Calculated properties

With DFT-HSE06, we obtain for Nd2Te3O12 [P-3m1, #164] a density of 5.13 g/cm³ and an energy above competing phases of -5 meV/atom.
Calculations on ScO(OH) [I4/m, #87] with DFT-r2SCAN yield a shear modulus of 27 GPa and a Young's modulus of 73 GPa.